First-principles data

- Ag5HgSbO6 (space group P-31c), neutral Sb-on-Ag antisite (3-fold site), 26-atom cell, from the pure elements: r²SCAN+rVV10 (remark: doubtful: it includes the strain energy of another functional's geometry) E_f -0.1 eV